First-principles data

We ran rev-vdW-DF2 on an ordered monolayer of the alkyne C8H6 (R-C≡CH → RCC* + ½ H2, R = phenyl) on bare W(110) (3.54 molecules per nm², 1 per cell) (remark: this kind of calculation missed its lab check; such tilts were far too large) and found that its angle between the chain axis and the surface normal is 31 degrees.